Calculated properties

Crystal & Symmetry & System & Theory & Remark & Result \\
\hline
Nb2MoPd & P4/mmm & - & rev-vdW-DF2 & - & electronic density of states near the Fermi level (within about 0.2 eV) 0.971 states/eV per atom; avg. Fermi velocity vF 3.737 10⁵ m/s \\
Ta3S2 & I4/mmm & using the V3S2 cell parameters & HSE12s & - & electronic density of states near the Fermi level (within about 0.2 eV) 0.382 states/eV per atom \\
CoSnO2 & P63/mmc & - & r2SCAN & - & electronic density of states near the Fermi level (within about 0.2 eV) 0.146 states/eV per atom \\
In2SnGeSe4 & P2/m & - & HISS+SOC & - & electronic density of states near the Fermi level (within about 0.2 eV) 0.347 states/eV per atom \\
Rb2MoCl4Br2 & I4/mmm & - & PBEsol & - & electronic density of states near the Fermi level (within about 0.2 eV) 0.614 states/eV per atom; spin polarization around the Fermi energy 100 %; G_Hill 6.43 GPa; Young's modulus E in the Hill approximation 16.65 GPa; C11 24.09 GPa; C12 6.73 GPa \\
As2O2Se & I4/mmm & - & PBEsol & - & electronic density of states near the Fermi level (within about 0.2 eV) 0.066 states/eV per atom \\
antiperovskite Mn3PtN & Pm-3m & - & AM05 & not the ground state & electronic density of states near the Fermi level (within about 0.2 eV) 0.852 states/eV per atom; spin polarization around the Fermi energy 32.14 %; max. atomic spin moment ms 3.087 Bohr magnetons \\
ZrTa2C2 & Immm & - & HSEsol & - & electronic density of states near the Fermi level (within about 0.2 eV) 0.252 states/eV per atom \\